| Crystal | Symmetry | Method | Elastic tensor component C46 [GPa] |
|---|---|---|---|
| PtSbSe4 | C2/m | r2SCAN+rVV10 | -0.3 |